DFT results

LaCu₂Ge₂ (space group I4/mmm) by r2SCAN meta-GGA => net magnetization 0.00 μB per atom
CaBeF₄ (space group I4₁/amd) by r2SCAN+rVV10 => computed band gap Eg 8.91 eV
thortveitite-type Ca₂As₂O₇ by r2SCAN meta-GGA => formation energy from the elements -2.27 eV atom⁻¹
F-Si(NH)-NH-Si-OCH₃ surface dimer by VASP (PBE, initial state) => N(1s) core-electron binding energy shift -0.10 eV, Si 2p core-level shift of the right atom 0.72 eV
BaAgBi(001) slab (space group P4/nmm) by r2SCAN meta-GGA => surface energy γ 0.27 J m⁻²
YAgTe₂ (space group P4̄2₁m) by r2SCAN+rVV10 => volumetric mass density 6.40 g cm⁻³, ΔE vs. competing phases 2 meV/atom, cohesion energy 4.21 eV atom⁻¹ [measured: density 6.45 g/cm³ (tetragonal, AgGdTe2 type, X-ray)]
Cu/Ir(111) (ε = +1.5%, T = 400 °C) by RPBE harmonic vibrations => metal–adsorbate stretching frequency of CO adsorbed atop 412 cm-1, ν_C–O (on-top CO) 2039 cm-1
Zn MOF-74 with Mn on 2 of six sites and N on its rings by our DFT code (rVV10) => BE of PH₃ 68.8 kJ mol⁻¹, BE of CO₂ 42.3 kJ mol⁻¹, largest cavity diameter 11.2 Å, maximum free sphere diameter Df 10 Å